Relaxed structures from a DFT study of these cases, among others:
- the reaction HCl(g) → HCl(surface, split or whole) on β-Si3N4(0001) with 6.0 NH2 and 6.0 NH per nm², after adsorbing 0.7 HCl per nm²
- the removal of one surface atom as NH3(g) on β-Si3N4(0001) with 6.0 NH2 and 6.0 NH per nm², after adsorbing 0.7 HCl per nm²
- the reaction HCl(g) → HCl(surface, split or whole) on β-Si3N4(0001) with 6.0 NH2 and 6.0 NH per nm², after adsorbing 1.3 HCl per nm²
- the removal of one surface atom as NH3(g) on β-Si3N4(0001) with 6.0 NH2 and 6.0 NH per nm², after adsorbing 1.3 HCl per nm²
- the reaction HCl(g) → HCl(surface, split or whole) on β-Si3N4(0001) with 6.0 NH2 and 6.0 NH per nm², after adsorbing 2.7 HCl per nm²
- the removal of one surface atom as NH3(g) on β-Si3N4(0001) with 6.0 NH2 and 6.0 NH per nm², after adsorbing 2.7 HCl per nm²
- the reaction HCl(g) → HCl(surface, split or whole) on β-Si3N4(0001) with 6.0 NH2 and 6.0 NH per nm², after adsorbing 4.0 HCl per nm²
- the removal of one surface atom as SiCl4(g) on β-Si3N4(0001) with 6.0 NH2 and 6.0 NH per nm², after adsorbing 4.0 HCl per nm²

They can include metastable forms and reference structures, such as a clean host or a free molecule. Learned potentials proposed many of the starting structures, and made any amorphous part.

The starting surface (H45N69Si45), relaxed in r2SCAN+rVV10 with the first 60 atoms held:
159
Lattice="13.1581 0 0 -6.5791 11.3953 0 0 0 29" pbc="T T F"
H 10.907 0.976 2
H 6.859 1.361 2
H 1.971 1.461 2
H 4.328 4.775 2
H 0.28 5.159 2
H 8.55 5.26 2
H -2.251 8.573 2
H 6.859 8.958 2
H 1.971 9.058 2
H 4.546 1.866 2.36
H -0.657 2.727 2.36
H 9.269 3.005 2.359
H -2.033 5.664 2.36
H 5.922 6.525 2.36
H 2.689 6.803 2.359
H 4.546 9.463 2.36
H -0.657 10.323 2.36
H -3.89 10.602 2.359
N 8.772 0 3.197
Si 10.487 0.212 3.197
Si 7.731 1.379 3.197
Si 1.52 2.207 3.197
N -0.203 2.392 3.197
N 4.609 2.426 3.197
N 8.752 2.779 3.197
N 2.193 3.798 3.197
Si 3.908 4.011 3.197
Si 1.152 5.177 3.197
Si 8.099 6.006 3.197
N -1.97 6.225 3.197
N 6.376 6.191 3.197
N 2.173 6.577 3.197
N -4.386 7.597 3.197
Si -2.672 7.809 3.197
Si 7.731 8.975 3.197
Si 1.52 9.804 3.197
N -0.203 9.989 3.197
N 4.609 10.023 3.197
N -4.406 10.375 3.197
N 4.386 0 4.649
N 10.985 1.02 4.649
N 1.97 1.372 4.649
N 6.783 1.406 4.649
Si 5.059 1.591 4.649
Si -1.152 2.42 4.649
Si 9.251 3.586 4.649
N -2.193 3.799 4.649
N 4.406 4.818 4.649
N 0.203 5.205 4.649
N 8.549 5.171 4.649
Si -1.52 5.389 4.649
Si 5.427 6.218 4.649
Si 2.672 7.384 4.649
N 4.386 7.597 4.649
N -2.173 8.617 4.649
N 1.97 8.969 4.649
N 6.782 9.003 4.649
Si 5.059 9.188 4.649
Si -1.152 10.017 4.649
Si -3.908 11.183 4.649
N 8.772 0 6.131
Si 10.493 0.2 6.102
Si 7.738 1.39 6.102
Si 1.506 2.208 6.102
N -0.219 2.392 6.095
N 4.617 2.413 6.095
N 8.76 2.792 6.095
N 2.193 3.798 6.131
Si 3.914 3.999 6.102
Si 1.159 5.189 6.102
Si 8.085 6.006 6.102
N -1.962 6.212 6.095
N 6.36 6.19 6.095
N 2.18 6.591 6.095
N -4.386 7.597 6.131
Si -2.665 7.797 6.102
Si 7.738 8.987 6.102
Si 1.506 9.805 6.102
N -0.219 9.988 6.095
N 4.617 10.01 6.095
N -4.398 10.389 6.095
N 4.386 0 7.649
N 10.99 1.003 7.556
N 1.952 1.376 7.556
N 6.795 1.419 7.556
Si 5.075 1.587 7.556
Si -1.163 2.408 7.556
Si 9.246 3.602 7.556
N -2.193 3.799 7.649
N 4.411 4.801 7.556
N 0.216 5.218 7.556
N 8.531 5.175 7.556
Si -1.504 5.386 7.556
Si 5.416 6.207 7.556
Si 2.667 7.4 7.556
N 4.386 7.597 7.649
N -2.168 8.599 7.556
N 1.952 8.973 7.556
N 6.795 9.017 7.556
Si 5.075 9.184 7.556
Si -1.163 10.005 7.556
Si -3.912 11.198 7.556
N -0.157 2.421 8.938
N 4.562 2.452 8.938
N 8.753 2.725 8.938
N 6.421 6.218 8.938
N -2.017 6.251 8.938
N 2.174 6.523 8.938
N -0.157 10.016 8.938
N 4.562 10.049 8.938
N -4.405 10.322 8.938
Si 10.477 0.227 9.019
Si 7.724 1.363 9.019
Si 1.537 2.209 9.019
Si 3.898 4.025 9.019
Si 1.145 5.161 9.019
Si 8.116 6.007 9.019
Si -2.682 7.823 9.019
Si 7.723 8.959 9.019
Si 1.537 9.806 9.019
N 8.772 0 9.183
N 2.193 3.799 9.183
N -4.386 7.597 9.183
H 4.144 1.819 9.62
H 9.51 2.68 9.62
H -0.496 3.099 9.619
H -2.434 5.618 9.62
H 2.931 6.479 9.62
H 6.082 6.896 9.62
H 4.145 9.416 9.62
H -3.648 10.277 9.62
H -0.497 10.694 9.62
N 10.918 1.129 10.427
N 6.723 1.293 10.427
N 2.098 1.376 10.427
N 4.338 4.927 10.427
N 0.144 5.091 10.427
N 8.677 5.176 10.427
N -2.242 8.725 10.427
N 6.722 8.889 10.427
N 2.098 8.974 10.427
H 1.785 0.425 10.558
H 11.898 1.336 10.556
H 6.054 2.039 10.559
H 8.364 4.226 10.563
H 5.318 5.131 10.559
H -0.524 5.837 10.56
H 1.786 8.023 10.561
H -1.262 8.93 10.562
H 6.055 9.635 10.561
H 10.491 0.802 11.282
H 7.219 1.085 11.282
H 2.03 1.91 11.282
H 3.909 4.6 11.282
H 0.64 4.881 11.282
H 8.616 5.712 11.281
H -2.675 8.404 11.281
H 7.218 8.677 11.282
H 2.032 9.509 11.282

The surface at one coverage (ClH46N69Si45), relaxed in r2SCAN+rVV10 with the first 60 atoms held:
161
Lattice="13.1581 0 0 -6.5791 11.3953 0 0 0 29" pbc="T T F"
H 10.907 0.976 2
H 6.859 1.361 2
H 1.971 1.461 2
H 4.328 4.775 2
H 0.28 5.159 2
H 8.55 5.26 2
H -2.251 8.573 2
H 6.859 8.958 2
H 1.971 9.058 2
H 4.546 1.866 2.36
H -0.657 2.727 2.36
H 9.269 3.005 2.359
H -2.033 5.664 2.36
H 5.922 6.525 2.36
H 2.689 6.803 2.359
H 4.546 9.463 2.36
H -0.657 10.323 2.36
H -3.89 10.602 2.359
N 8.772 0 3.197
Si 10.487 0.212 3.197
Si 7.731 1.379 3.197
Si 1.52 2.207 3.197
N -0.203 2.392 3.197
N 4.609 2.426 3.197
N 8.752 2.779 3.197
N 2.193 3.798 3.197
Si 3.908 4.011 3.197
Si 1.152 5.177 3.197
Si 8.099 6.006 3.197
N -1.97 6.225 3.197
N 6.376 6.191 3.197
N 2.173 6.577 3.197
N -4.386 7.597 3.197
Si -2.672 7.809 3.197
Si 7.731 8.975 3.197
Si 1.52 9.804 3.197
N -0.203 9.989 3.197
N 4.609 10.023 3.197
N -4.406 10.375 3.197
N 4.386 0 4.649
N 10.985 1.02 4.649
N 1.97 1.372 4.649
N 6.783 1.406 4.649
Si 5.059 1.591 4.649
Si -1.152 2.42 4.649
Si 9.251 3.586 4.649
N -2.193 3.799 4.649
N 4.406 4.818 4.649
N 0.203 5.205 4.649
N 8.549 5.171 4.649
Si -1.52 5.389 4.649
Si 5.427 6.218 4.649
Si 2.672 7.384 4.649
N 4.386 7.597 4.649
N -2.173 8.617 4.649
N 1.97 8.969 4.649
N 6.782 9.003 4.649
Si 5.059 9.188 4.649
Si -1.152 10.017 4.649
Si -3.908 11.183 4.649
N 8.774 0.001 6.135
Si 10.499 0.201 6.106
Si 7.742 1.397 6.102
Si 1.505 2.212 6.1
N -0.223 2.391 6.097
N 4.623 2.418 6.09
N 8.764 2.796 6.099
N 2.19 3.802 6.119
Si 3.912 4.002 6.108
Si 1.156 5.187 6.103
Si 8.085 6.008 6.103
N -1.959 6.21 6.096
N 6.36 6.186 6.098
N 2.176 6.593 6.096
N -4.386 7.597 6.121
Si -2.667 7.794 6.1
Si 7.737 8.987 6.109
Si 1.505 9.811 6.083
N -0.216 9.987 6.093
N 4.614 10.007 6.102
N -4.401 10.391 6.091
Si 5.079 1.583 7.543
Si 2.681 7.394 7.547
N 1.953 8.974 7.544
Si -1.182 10.004 7.541
Si -3.915 11.211 7.545
N 4.387 0.001 7.623
N 10.983 1.002 7.567
N 1.957 1.39 7.55
N 6.804 1.417 7.56
Si -1.161 2.409 7.563
Si 9.249 3.614 7.56
N 4.399 4.796 7.568
N 0.223 5.232 7.564
N 8.53 5.182 7.56
Si -1.5 5.394 7.565
Si 5.412 6.194 7.56
N 4.388 7.59 7.63
N -2.164 8.594 7.553
N 6.802 9.015 7.567
Si 5.087 9.175 7.56
N -2.189 3.804 7.656
N -0.15 2.417 8.941
N 4.575 2.428 8.924
N 8.76 2.735 8.946
N 6.414 6.218 8.94
N -2.008 6.264 8.947
Si 1.516 9.875 8.923
N -0.17 10.039 8.929
N 4.528 10.026 8.934
N -4.401 10.348 8.92
Si 10.495 0.218 9.036
Si 7.719 1.39 9.03
Si 1.55 2.217 9.023
Si 1.156 5.164 9.026
Si 8.106 6.02 9.026
N 2.172 6.556 8.956
Si -2.696 7.832 9.022
Si 3.917 3.996 9.053
N 8.764 7.601 9.149
Si 7.739 8.988 9.05
N 8.776 0.011 9.206
N 2.203 3.812 9.157
H 4.172 1.8 9.618
H 9.507 2.705 9.638
H -0.489 3.087 9.631
H -2.431 5.634 9.629
H -3.678 10.352 9.635
H -0.499 10.748 9.587
H 2.893 6.607 9.678
H 5.936 6.615 9.744
H 4.558 9.457 9.777
H 1.328 7.962 10.27
N 10.942 1.094 10.448
N 6.727 1.294 10.44
N 2.123 1.411 10.431
N 0.172 5.107 10.439
N 8.665 5.203 10.44
N -2.288 8.741 10.425
N 1.759 8.879 10.446
H 11.917 1.331 10.563
H 6.029 2.014 10.574
H 8.347 4.258 10.601
N 4.465 4.596 10.553
H 5.469 4.692 10.631
H -0.539 5.808 10.577
H -1.337 8.99 10.634
N 6.956 9.17 10.555
H 1.807 0.481 10.658
H 6.453 10.039 10.674
H 2.733 8.625 10.797
H 4.049 5.394 11.021
H 6.403 8.439 10.987
H 2.24 1.99 11.25
H -2.847 8.579 11.249
H 1.279 9.337 11.218
H 10.54 0.756 11.312
H 7.242 1.133 11.295
H 0.655 4.874 11.296
H 8.617 5.756 11.285
Cl 4.234 7.714 11.588

The surface at one coverage (Cl2H47N69Si45), relaxed in r2SCAN+rVV10 with the first 60 atoms held:
163
Lattice="13.1581 0 0 -6.5791 11.3953 0 0 0 29" pbc="T T F"
H 10.907 0.976 2
H 6.859 1.361 2
H 1.971 1.461 2
H 4.328 4.775 2
H 0.28 5.159 2
H 8.55 5.26 2
H -2.251 8.573 2
H 6.859 8.958 2
H 1.971 9.058 2
H 4.546 1.866 2.36
H -0.657 2.727 2.36
H 9.269 3.005 2.359
H -2.033 5.664 2.36
H 5.922 6.525 2.36
H 2.689 6.803 2.359
H 4.546 9.463 2.36
H -0.657 10.323 2.36
H -3.89 10.602 2.359
N 8.772 0 3.197
Si 10.487 0.212 3.197
Si 7.731 1.379 3.197
Si 1.52 2.207 3.197
N -0.203 2.392 3.197
N 4.609 2.426 3.197
N 8.752 2.779 3.197
N 2.193 3.798 3.197
Si 3.908 4.011 3.197
Si 1.152 5.177 3.197
Si 8.099 6.006 3.197
N -1.97 6.225 3.197
N 6.376 6.191 3.197
N 2.173 6.577 3.197
N -4.386 7.597 3.197
Si -2.672 7.809 3.197
Si 7.731 8.975 3.197
Si 1.52 9.804 3.197
N -0.203 9.989 3.197
N 4.609 10.023 3.197
N -4.406 10.375 3.197
N 4.386 0 4.649
N 10.985 1.02 4.649
N 1.97 1.372 4.649
N 6.783 1.406 4.649
Si 5.059 1.591 4.649
Si -1.152 2.42 4.649
Si 9.251 3.586 4.649
N -2.193 3.799 4.649
N 4.406 4.818 4.649
N 0.203 5.205 4.649
N 8.549 5.171 4.649
Si -1.52 5.389 4.649
Si 5.427 6.218 4.649
Si 2.672 7.384 4.649
N 4.386 7.597 4.649
N -2.173 8.617 4.649
N 1.97 8.969 4.649
N 6.782 9.003 4.649
Si 5.059 9.188 4.649
Si -1.152 10.017 4.649
Si -3.908 11.183 4.649
N 8.774 0.004 6.136
Si 10.501 0.199 6.107
Si 7.745 1.396 6.089
Si 1.505 2.213 6.099
N -0.223 2.389 6.098
N 4.622 2.417 6.09
N 8.764 2.795 6.101
N 2.192 3.801 6.117
Si 3.912 4.004 6.108
Si 1.158 5.188 6.103
Si 8.084 6.008 6.102
N -1.957 6.21 6.098
N 6.359 6.182 6.099
N 2.178 6.593 6.096
N 8.772 7.594 6.114
Si -2.668 7.794 6.104
Si 7.736 8.983 6.108
Si 1.508 9.809 6.09
N -0.215 9.993 6.097
N 4.614 10.007 6.102
N -4.405 10.389 6.087
N 1.957 1.391 7.549
Si 5.064 1.572 7.533
N 1.965 8.98 7.549
Si -1.188 9.999 7.543
Si -3.923 11.207 7.539
N 10.984 0.998 7.572
N 6.798 1.425 7.554
Si -1.161 2.406 7.566
Si 9.259 3.624 7.554
N 4.414 4.78 7.572
N 0.23 5.224 7.564
N 8.526 5.178 7.56
Si -1.49 5.399 7.567
Si 5.416 6.19 7.564
Si 2.683 7.395 7.551
N 4.392 7.586 7.622
N -2.174 8.595 7.556
N 6.802 9.015 7.564
Si 5.089 9.169 7.56
N -2.201 11.392 7.611
N -2.183 3.805 7.655
N -0.157 2.41 8.95
N 4.57 2.394 8.948
N 8.781 2.732 8.948
N 6.416 6.209 8.947
N -1.989 6.271 8.947
N -0.169 10.04 8.914
N 4.54 10.017 8.94
N -4.403 10.352 8.918
Si 10.51 0.202 9.043
Si 7.784 1.366 8.954
Si 1.54 2.212 9.024
Si 1.166 5.165 9.029
Si 8.11 6.027 9.025
N 2.184 6.547 8.95
Si -2.69 7.831 9.039
Si 7.741 8.988 9.047
Si 1.509 9.84 8.957
Si 3.917 3.991 9.056
N 8.764 7.603 9.121
N 2.207 3.801 9.15
N 2.199 11.39 9.198
H 4.012 1.777 9.551
H 9.559 2.657 9.605
H -0.489 3.087 9.637
H -2.389 5.646 9.646
H -3.673 10.348 9.626
H 5.938 6.629 9.743
H 2.871 6.652 9.701
H 4.552 9.433 9.777
H -0.618 10.314 9.785
H 5.868 2.049 10.13
N 2.144 1.409 10.419
N 6.752 1.579 10.443
N 0.187 5.097 10.444
N 8.698 5.224 10.432
H 1.286 7.997 10.367
N 10.914 1.091 10.458
N -2.345 8.705 10.463
N 1.73 8.91 10.489
H 11.884 1.333 10.602
H 8.449 4.265 10.605
N 4.478 4.572 10.554
H 5.478 4.72 10.609
H -0.499 5.82 10.602
N 6.978 9.164 10.559
H 1.859 0.471 10.65
H 6.494 10.04 10.701
H 2.696 8.675 10.84
H -1.46 8.946 10.886
H 6.531 0.699 11.004
H 4.047 5.363 11.021
H 6.418 8.437 10.99
H 7.222 2.195 11.102
H 2.28 1.982 11.24
H -3.068 8.688 11.169
H 1.204 9.437 11.234
H 10.494 0.744 11.31
H 0.683 4.865 11.294
H 8.696 5.774 11.28
Cl 4.277 7.661 11.466
Cl -0.201 10.563 12.207

The surface at one coverage (Cl4H49N69Si45), relaxed in r2SCAN+rVV10 with the first 60 atoms held:
167
Lattice="13.1581 0 0 -6.5791 11.3953 0 0 0 29" pbc="T T F"
H 10.907 0.976 2
H 6.859 1.361 2
H 1.971 1.461 2
H 4.328 4.775 2
H 0.28 5.159 2
H 8.55 5.26 2
H -2.251 8.573 2
H 6.859 8.958 2
H 1.971 9.058 2
H 4.546 1.866 2.36
H -0.657 2.727 2.36
H 9.269 3.005 2.359
H -2.033 5.664 2.36
H 5.922 6.525 2.36
H 2.689 6.803 2.359
H 4.546 9.463 2.36
H -0.657 10.323 2.36
H -3.89 10.602 2.359
N 8.772 0 3.197
Si 10.487 0.212 3.197
Si 7.731 1.379 3.197
Si 1.52 2.207 3.197
N -0.203 2.392 3.197
N 4.609 2.426 3.197
N 8.752 2.779 3.197
N 2.193 3.798 3.197
Si 3.908 4.011 3.197
Si 1.152 5.177 3.197
Si 8.099 6.006 3.197
N -1.97 6.225 3.197
N 6.376 6.191 3.197
N 2.173 6.577 3.197
N -4.386 7.597 3.197
Si -2.672 7.809 3.197
Si 7.731 8.975 3.197
Si 1.52 9.804 3.197
N -0.203 9.989 3.197
N 4.609 10.023 3.197
N -4.406 10.375 3.197
N 4.386 0 4.649
N 10.985 1.02 4.649
N 1.97 1.372 4.649
N 6.783 1.406 4.649
Si 5.059 1.591 4.649
Si -1.152 2.42 4.649
Si 9.251 3.586 4.649
N -2.193 3.799 4.649
N 4.406 4.818 4.649
N 0.203 5.205 4.649
N 8.549 5.171 4.649
Si -1.52 5.389 4.649
Si 5.427 6.218 4.649
Si 2.672 7.384 4.649
N 4.386 7.597 4.649
N -2.173 8.617 4.649
N 1.97 8.969 4.649
N 6.782 9.003 4.649
Si 5.059 9.188 4.649
Si -1.152 10.017 4.649
Si -3.908 11.183 4.649
N 8.777 0.003 6.111
Si 10.496 0.201 6.1
Si 7.74 1.384 6.099
Si 1.509 2.211 6.102
N -0.217 2.391 6.092
N 4.628 2.419 6.094
N 8.757 2.793 6.098
N 2.192 3.799 6.107
Si 3.909 3.999 6.099
Si 1.158 5.186 6.103
Si 8.087 6.008 6.091
N -1.969 6.211 6.105
N 6.364 6.192 6.101
N 2.175 6.592 6.091
N 8.769 7.596 6.129
Si -2.664 7.803 6.111
Si 7.739 8.988 6.092
Si 1.511 9.806 6.098
N -0.216 9.989 6.099
N 4.625 10.011 6.097
N -4.402 10.388 6.101
N 4.393 4.81 7.545
Si 5.397 6.199 7.55
Si 2.657 7.404 7.55
N 1.997 8.995 7.54
N 4.387 0.006 7.629
N 11.001 0.994 7.554
N 1.957 1.384 7.551
N 6.802 1.403 7.564
Si 5.076 1.592 7.558
Si -1.148 2.4 7.559
Si 9.262 3.592 7.553
N 0.216 5.214 7.554
N 8.549 5.175 7.552
Si -1.497 5.385 7.569
N 4.381 7.593 7.645
N -2.202 8.614 7.569
N 6.792 9.003 7.555
Si 5.064 9.175 7.553
Si -1.164 10.007 7.563
Si -3.904 11.218 7.554
N -2.186 3.791 7.655
N -0.151 2.381 8.94
N 4.604 2.486 8.919
N 6.416 6.199 8.927
N -2.008 6.258 8.95
N 2.143 6.552 8.933
N -0.149 9.998 8.924
N -4.422 10.345 8.939
Si 10.496 0.22 9.019
Si 7.755 1.338 8.999
Si 1.552 2.214 9.03
N 8.765 2.729 8.96
Si 3.894 4.027 9.019
Si 1.149 5.163 9.025
Si 8.098 6.044 8.96
Si 7.768 8.964 8.965
Si 1.527 9.797 9.011
N 4.585 10.026 8.971
N 2.195 3.805 9.1
Si -2.656 7.83 9.057
N 2.214 11.382 9.117
N 8.77 7.597 9.167
H 9.562 2.599 9.592
H -0.505 3.029 9.641
H 2.874 6.55 9.641
H 4.036 9.411 9.583
H 4.441 1.895 9.726
H -2.009 5.716 9.81
H 5.938 6.441 9.79
H -0.691 9.786 9.768
H -3.911 10.591 9.782
H 8.276 4.103 10.287
H 5.952 9.695 10.263
N 10.884 1.131 10.423
N 4.258 4.902 10.445
N 2.104 9.005 10.428
N 2.096 1.477 10.466
N 0.24 5.037 10.461
N 8.406 5.107 10.482
N -2.098 8.627 10.472
N 6.788 9.127 10.482
H 11.845 1.352 10.636
H 1.769 8.071 10.616
Cl 6.754 1.411 10.821
H 1.772 0.623 10.894
H 5.168 4.971 10.873
H -0.392 5.708 10.872
H 9.324 5.245 10.971
H 6.5 8.247 10.955
H -2.771 9.161 11.022
H -1.647 7.98 11.113
H 2.506 2.072 11.169
H 0.605 4.433 11.182
H 3.56 4.857 11.174
H 7.697 5.433 11.177
H 7.393 9.611 11.195
H 10.359 0.904 11.257
H 2.051 9.576 11.261
Cl -2.317 5.673 12.309
Cl 6.332 6.587 12.315
Cl -4.296 10.286 12.444
H -3.519 6.925 13.361
H -4.186 8.508 13.431
H 7.974 7.162 13.483
N -4.261 7.529 13.796
H -4.188 7.515 14.807

The surface at one coverage (Cl6H51N69Si45), relaxed in r2SCAN+rVV10 with the first 60 atoms held:
171
Lattice="13.1581 0 0 -6.5791 11.3953 0 0 0 29" pbc="T T F"
H 10.907 0.976 2
H 6.859 1.361 2
H 1.971 1.461 2
H 4.328 4.775 2
H 0.28 5.159 2
H 8.55 5.26 2
H -2.251 8.573 2
H 6.859 8.958 2
H 1.971 9.058 2
H 4.546 1.866 2.36
H -0.657 2.727 2.36
H 9.269 3.005 2.359
H -2.033 5.664 2.36
H 5.922 6.525 2.36
H 2.689 6.803 2.359
H 4.546 9.463 2.36
H -0.657 10.323 2.36
H -3.89 10.602 2.359
N 8.772 0 3.197
Si 10.487 0.212 3.197
Si 7.731 1.379 3.197
Si 1.52 2.207 3.197
N -0.203 2.392 3.197
N 4.609 2.426 3.197
N 8.752 2.779 3.197
N 2.193 3.798 3.197
Si 3.908 4.011 3.197
Si 1.152 5.177 3.197
Si 8.099 6.006 3.197
N -1.97 6.225 3.197
N 6.376 6.191 3.197
N 2.173 6.577 3.197
N -4.386 7.597 3.197
Si -2.672 7.809 3.197
Si 7.731 8.975 3.197
Si 1.52 9.804 3.197
N -0.203 9.989 3.197
N 4.609 10.023 3.197
N -4.406 10.375 3.197
N 4.386 0 4.649
N 10.985 1.02 4.649
N 1.97 1.372 4.649
N 6.783 1.406 4.649
Si 5.059 1.591 4.649
Si -1.152 2.42 4.649
Si 9.251 3.586 4.649
N -2.193 3.799 4.649
N 4.406 4.818 4.649
N 0.203 5.205 4.649
N 8.549 5.171 4.649
Si -1.52 5.389 4.649
Si 5.427 6.218 4.649
Si 2.672 7.384 4.649
N 4.386 7.597 4.649
N -2.173 8.617 4.649
N 1.97 8.969 4.649
N 6.782 9.003 4.649
Si 5.059 9.188 4.649
Si -1.152 10.017 4.649
Si -3.908 11.183 4.649
Si 10.488 0.204 6.091
Si 7.741 1.391 6.1
Si 1.508 2.209 6.099
N -0.219 2.396 6.102
N 4.618 2.414 6.089
N 8.77 2.791 6.103
N 2.195 3.801 6.111
Si 3.915 3.996 6.1
Si 1.161 5.185 6.095
Si 8.09 6.003 6.11
N -1.954 6.209 6.105
N 6.361 6.188 6.099
N 2.173 6.595 6.104
N 8.771 7.595 6.104
Si -2.668 7.793 6.101
Si 7.742 8.98 6.089
Si 1.502 9.809 6.097
N -0.22 9.981 6.096
N 4.62 10.016 6.099
N -4.41 10.389 6.092
N 2.195 11.393 6.109
N 10.978 1.012 7.55
N 1.95 1.384 7.546
N 6.797 1.397 7.54
Si 5.084 1.554 7.529
N -2.176 8.584 7.549
N 6.793 8.999 7.548
Si -1.187 9.988 7.549
Si -1.159 2.414 7.566
Si 9.25 3.613 7.568
N 4.407 4.801 7.569
N 0.228 5.213 7.566
N 8.546 5.19 7.568
Si -1.5 5.393 7.575
Si 5.41 6.215 7.555
Si 2.668 7.414 7.559
N 4.377 7.604 7.614
N 1.949 8.984 7.569
Si 5.075 9.181 7.554
Si -3.925 11.206 7.552
N -2.207 11.378 7.615
N -2.182 3.805 7.65
N 4.568 2.401 8.902
N 8.756 2.722 8.933
N 6.401 6.248 8.927
Si 7.788 8.935 8.947
N -0.204 9.988 8.94
N -4.441 10.347 8.937
Si 10.438 0.19 8.956
Si 7.697 1.386 9.033
Si 1.547 2.191 9.03
N -0.158 2.369 8.96
Si 3.908 3.946 8.985
Si 1.216 5.179 8.969
Si 8.08 6.007 9.049
N -1.939 6.265 8.979
N 2.184 6.569 8.968
Si -2.655 7.825 9.042
Si 1.471 9.844 8.987
N 4.594 10.052 8.95
N 8.75 0.005 9.094
N 2.203 3.797 9.085
N -4.361 7.575 9.084
H 4.22 1.774 9.626
H 2.837 6.696 9.747
H -3.728 10.374 9.666
H -0.603 10.547 9.692
H -0.603 2.76 9.786
H 9.047 3.151 9.806
H -2.12 5.668 9.783
H 5.896 6.439 9.79
H 4.434 9.441 9.758
N 6.745 1.304 10.44
N 2.184 1.457 10.435
N -2.347 8.767 10.438
N 10.909 0.902 10.541
H 6.094 2.046 10.647
N 0.404 5.215 10.587
N 8.316 5.278 10.561
N 6.954 8.954 10.563
N 1.821 9.138 10.599
H 10.86 1.932 10.651
H 6.007 8.496 10.686
H -0.452 4.651 10.761
H 2.727 8.636 10.759
H -1.407 8.73 10.827
H 11.84 0.616 10.905
H 1.693 0.678 10.858
Cl 4.486 4.621 10.852
H 7.667 4.561 10.856
H 9.196 5.181 11.048
H 0.164 6.178 11.012
H 1.085 8.5 11.01
H 6.841 9.893 11.007
H 2.395 2.116 11.174
H 1.091 4.848 11.248
H 7.55 8.426 11.203
H -2.949 8.486 11.205
H 10.213 0.55 11.256
H 7.244 1.003 11.277
H 1.874 9.922 11.284
Cl 4.365 7.782 11.351
Cl -2.118 3.796 11.57
Cl -0.084 7.544 12.306
Cl 0.105 0.005 12.426
Cl 8.844 0.122 12.714
H 11.156 2.538 13.422
H 11.969 1.079 13.601
H 10.287 1.123 13.701
N 11.164 1.652 13.949
H 11.23 1.815 14.947
